At the r2SCAN meta-GGA level, Al_Si at the (011) twin boundary of MnP-type NiSi (areal solute density 1/0.66 nm⁻²) (remark: not checked against measurements) shows a solute binding energy at the most stable site relative to a substitutional site in bulk NiSi, negative if bound of 0.07 eV.